Calculations on an isolated sheet of Sn2PbGe3Se6 with PBE+SOC (remark: doubtful: it includes the strain energy of another functional's geometry) yield an alloy formation energy referenced to the corresponding SnGeSe2 and PbGeSe2 sheets of -0.268 meV per atom.